{"compound": "orthorhombic PdSe2", "space_group": "Pbca", "method": "r²SCAN", "ΔE_f [eV per atom]": -0.33}